* Se₁₀Sn₃Zr₂ (C2/m): PBE+D3(BJ) shortest Se–X distance (X in the first shell) 2.682 Å, largest Se–ligand distance in the first coordination shell 2.787 Å
* BaO₆PbSrTi (Pmm2), +2.4% biaxial strain parallel to (001), zero out-of-plane strain: r²SCAN strain energy per atom 16.13 meV atom⁻¹, avg. in-plane stress (+ = tension) 7.143 GPa
* CGeO₄ (P2₁), using the SiCO₄ cell parameters: HSE06@PBE calculated VBM–CBM gap 5.75 eV
* AlCuO₂ (R3m): GGA-PBEsol heat of formation -1.66 eV per atom
* Ru₂TaTi (P4/mmm): PET-OMat-S (machine-learned potential) V/N 15.3 Å³ per atom
* N₂SiZn (R3m): PBE0@PBE calculated VBM–CBM gap 2.72 eV
* Fe₂O₁₈P₆Rb (P1̄): PBE+U lattice parameter a 5.214 Å, b-axis length 8.831 Å, c 9.407 Å
* HgO₈Ta₂Zr (Cm): SevenNet-0+D3(BJ) (machine-learned potential) V/N 13.4 Å³ per atom
* MoO₉W₂ (Cmmm): PET-MAD-S 1.6 (machine-learned potential) bulk modulus K 167 GPa
* AsClMg₂ (R3m), (0001) in-plane biaxial strain of -1.5%: HSE calculated smallest valence-to-conduction band gap at the same k-point 0.608 eV
* N₇Sc₅Y₂ (C2/m): PET-OMAD-S (machine-learned potential) heat of formation -1.99 eV per atom
* Co₄RuSi₁₀ (C2/m), -0.75% [010] uniaxial strain: GGA-PBE density of electronic states g(E) within roughly 0.4 eV on either side of the Fermi level 0.351 states/eV per atom, strain energy per atom 0.439 meV atom⁻¹, uniaxial stress (tension positive) -1.337 GPa
* Al2TaVO8 (P2): r²SCAN (remark: doubtful) harmonic mean of the directional hole effective masses 1.273 m₀
* 2H-CuGaO2 (P63/mmc), -1% biaxial strain in the (0001) plane: r²SCAN static relative permittivity 9.7
* Ag₂GaInO₄ (P2/m): PW91 CBM effective mass 0.31 m₀
* cubic SeZn, -2.25% biaxial strain parallel to (110), zero out-of-plane strain: GGA-PBEsol average nearest-neighbor distance ⟨dNN⟩ 2.401 Å, shortest Se–X distance (X in the first shell) 2.401 Å, largest Se–ligand distance in the first coordination shell 2.409 Å